DFT results

rutile SnO2 (space group P42/mnm, no. 136), vacancy–Nb defect pair (V_Sn–Nb_Sn), charge -2, spin 1/2, about C1 symmetry, nucleus: Nb with 6 O at 1.80 to 2.17 Å, part of the defect, 5.02 Å from the atom with the most spin by HSE06 hybrid DFT (remark: not checked against measurements) → nuclear quadrupole coupling constant for niobium-93 60.8 MHz, asymmetry of the EFG tensor 0.74